Calculated properties

Within MACE-MPA-0 (machine-learned potential), Ba3TaTi2O9 (P4/mmm) (+3% uniaxial strain along [110]) is found to have an atomic volume of 13.8 Å3/atom.
CsCu2Br3 (Cmcm) (-2.4% biaxial strain in the (001) plane) was studied in GGA-PBE (remark: without LO-TO splitting), where its highest-frequency Γ mode without LO–TO splitting equals 199 cm⁻¹.